First-principles data

Crystal; Space group; System; Method; Remark; Result
HfSi6TaV; P2; Si-site As (next to 1 Hf, 5 Si, 1 Ta and 3 V), site fraction 1/24; WC; doubtful: it includes the strain energy of another functional's geometry; substitutional energy 0.4 eV
CaGe3V (10-10); P6_3/mmc; d_slab = 10.6 Å; DFT-PBEsol; -; surface energy γ 1.0 J/m²
AlNZr3; Cmcm; Zr-site Hf (14-fold site), dopant: Hf, 5.56%; rev-vdW-DF2; -; DOS within ~0.4 eV of E_F 0.618 states/eV per atom
CHfZr (11-20); P3m1; d_slab = 6.5 Å; HISS; -; work function φ 3.2 eV